{"formula": "In-Zn-O in the amorphous phase (In:Zn at. ratio 5:1)", "case": "In atom (bonded to 5 O; 3.79 Å from the defect) at an O vacancy holding one H (charge +1; as H on metal; the missing O was bonded to 3 In; nearest metals In at 2.0 Å, In at 2.3 Å, In at 2.3 Å, Zn at 3.0 Å and In at 3.4 Å)", "xc": "LAK on r2SCAN geometries", "remark": "such values missed their lab check, which had only other elements; a learned potential made the glass", "¹¹⁵In nuclear quadrupole coupling constant (C_Q) [MHz]": 132}
{"formula": "amorphous In-Ga-Zn oxide (In:Ga:Zn = 1:1:2)", "case": "In atom (bonded to 5 O and 1 H; to 6 O without the defect; 2.40 Å from the defect) at an O vacancy holding one H (charge +1; as H on metal; the missing O was bonded to 2 In and 2 Zn; nearest metals Zn at 1.7 Å, In at 2.2 Å, In at 2.5 Å, Zn at 2.7 Å and Ga at 3.2 Å)", "xc": "r²SCAN", "remark": "such values missed their lab check, which had only other elements; a learned potential made the glass", "¹¹⁵In nuclear quadrupole coupling constant (C_Q) [MHz]": 159, "η (EFG)": 0.47}
{"formula": "In-Zn-O in the amorphous phase (In:Zn at. ratio 2:1)", "case": "In atom (bonded to 6 O at 2.12 to 2.23 Å), no defects, quench #6", "xc": "HSE06 on r2SCAN geometries", "remark": "such values missed their lab check, which had only other elements; a learned potential made the glass", "¹¹⁵In nuclear quadrupole coupling constant (C_Q) [MHz]": -117}
{"formula": "amorphous 3:2:1 indium-gallium-zinc oxide", "case": "In atom (neighbours O at 2.07, 2.13, 2.18, 2.21, 2.26 and 2.31 Å; nearest metal In at 2.96 Å; 2.97 Å from the defect) at interstitial H (charge +1; as a hydroxyl; nearest metals In at 2.6 Å, In at 2.7 Å, In at 2.7 Å, Ga at 2.8 Å and In at 3.0 Å)", "xc": "LAK on r2SCAN geometries", "remark": "such values missed their lab check, which had only other elements; a learned potential made the glass", "¹¹⁵In nuclear quadrupole coupling constant (C_Q) [MHz]": 108, "η (EFG)": 0.67}
{"formula": "amorphous 1:3:2 indium-gallium-zinc oxide", "case": "In atom (bonded to 5 O; to 6 O without the defect; 2.49 Å from the defect) at an O vacancy (charge 0; the missing O was bonded to 1 In and 2 Ga; nearest metals Ga at 1.6 Å, Ga at 1.8 Å, In at 2.5 Å, Ga at 3.0 Å and Zn at 3.2 Å)", "xc": "HSE06 on r2SCAN geometries", "remark": "such values missed their lab check, which had only other elements; a learned potential made the glass", "¹¹⁵In nuclear quadrupole coupling constant (C_Q) [MHz]": -393}
{"formula": "amorphous In2O3", "case": "In atom (bonded to 4 O; to 5 O without the defect; 2.73 Å from the defect) at interstitial H (charge -1; as a hydroxyl; nearest metals In at 2.6 Å, In at 2.7 Å, In at 2.7 Å, In at 2.8 Å and In at 2.9 Å)", "xc": "LAK on r2SCAN geometries", "remark": "such values missed their lab check, which had only other elements; a learned potential made the glass; it may ionize in a larger cell; metals trap two of the electrons, and in HSE06 such forms are almost never as stable as charge +1; includes a lasting rearrangement of the glass", "¹¹⁵In nuclear quadrupole coupling constant (C_Q) [MHz]": -213}
{"formula": "amorphous 5:1:6 indium-gallium-zinc oxide", "case": "In atom (bonded to 6 O at 2.07 to 2.58 Å), no defects, quench #6", "xc": "HSE06 on r2SCAN geometries", "remark": "such values missed their lab check, which had only other elements; a learned potential made the glass", "¹¹⁵In nuclear quadrupole coupling constant (C_Q) [MHz]": 260}
{"formula": "amorphous 3:1:1 indium-gallium-zinc oxide", "case": "In atom (bonded to 5 O; 3.89 Å from the defect) at an O vacancy (charge +2; the missing O was bonded to 2 In and 1 Ga; nearest metals Ga at 1.8 Å, In at 2.0 Å, In at 2.5 Å, In at 3.4 Å and Zn at 3.5 Å)", "xc": "LAK on r2SCAN geometries", "remark": "such values missed their lab check, which had only other elements; a learned potential made the glass; includes a lasting rearrangement of the glass", "¹¹⁵In nuclear quadrupole coupling constant (C_Q) [MHz]": 199}
{"formula": "amorphous 1:2:1 indium-gallium-zinc oxide", "case": "In atom (bonded to 5 O; 3.78 Å from the defect) at interstitial H (charge +1; as a hydroxyl; nearest metals Zn at 2.4 Å, Ga at 2.5 Å, In at 2.7 Å, Zn at 2.8 Å and Zn at 2.9 Å)", "xc": "LAK on r2SCAN geometries", "remark": "such values missed their lab check, which had only other elements; a learned potential made the glass", "¹¹⁵In nuclear quadrupole coupling constant (C_Q) [MHz]": 294}
{"formula": "amorphous In-Ga-Zn oxide (In:Ga:Zn = 2:3:1)", "case": "In atom (bonded to 5 O; 4.00 Å from the defect) at an O vacancy (charge 0; the missing O was bonded to 2 In, 1 Ga and 1 Zn; nearest metals In at 1.9 Å, Ga at 2.2 Å, Zn at 2.4 Å, In at 2.8 Å and Ga at 3.5 Å)", "xc": "HSE06 on r2SCAN geometries", "remark": "such values missed their lab check, which had only other elements; a learned potential made the glass", "¹¹⁵In nuclear quadrupole coupling constant (C_Q) [MHz]": 171}
{"formula": "In-Ga-O in the amorphous phase (In:Ga at. ratio 1:2)", "case": "In atom (bonded to 6 O; 3.80 Å from the defect) at an O vacancy holding one H (charge +1; as H on metal; the missing O was bonded to 3 Ga; nearest metals Ga at 1.6 Å, Ga at 2.8 Å, Ga at 2.9 Å, In at 3.1 Å and Ga at 3.5 Å)", "xc": "LAK on r2SCAN geometries", "remark": "such values missed their lab check, which had only other elements; a learned potential made the glass; the sign means little, as η is near 1", "¹¹⁵In nuclear quadrupole coupling constant (C_Q) [MHz]": -147}
{"formula": "amorphous In-Ga-Zn oxide (In:Ga:Zn = 4:1:1)", "case": "In atom (bonded to 4 O and 1 H; to 5 O without the defect; 1.83 Å from the defect) at an O vacancy with one H 2.9 Å away (charge -1; as H on metal; the missing O was bonded to 3 In and 1 Zn; the metals nearest to the vacant site are In at 1.9 Å, In at 2.1 Å, Zn at 2.2 Å, In at 2.2 Å and In at 3.6 Å)", "xc": "LAK on r2SCAN geometries", "remark": "such values missed their lab check, which had only other elements; a learned potential made the glass; it may ionize in a larger cell; metals trap two of the electrons, and in HSE06 such forms are almost never as stable as charge +1", "¹¹⁵In nuclear quadrupole coupling constant (C_Q) [MHz]": -314}